As1 Mn2 P1 in Pmc2_1, (001) biaxial strain, ε_∥ = +1.5%, ε_⊥ = 0 by DFT-PBE => electronic DOS in a window of about ±0.2 eV centered on the Fermi energy 0.521 states/eV per atom, degree of spin polarisation around E_F -46.95 %, highest spin moment of any atom 1.779 μ_B, average in-plane stress (σ_xx + σ_yy)/2 (tensile > 0) 4.656 GPa
Al1 Ba2 O6 Ta1 in Fm-3m by MACE-MPA-0+D3(BJ) (machine-learned potential) => average volume per atom 12.8 A^3/atom